First-principles data

activated complex of the gas-phase ligand exchange IrCl3 + SiH3N(CH3)2 → Ir(N(CH3)2)Cl2 + SiH3Cl, singlet reaction channel; ωB97X-D3(BJ); r(Ir–Cl) for the bond being broken: 2.43 angstrom; order of the breaking iridium-chlorine bond from Mayer analysis: 0.38; r(Si–N) for the bond being broken: 2.65 angstrom; order of the breaking silicon-nitrogen bond from Mayer analysis: 0.17; incipient Ir–N bond distance: 1.94 angstrom; Mayer bond order (MBO) of the Ir–N bond being formed: 0.94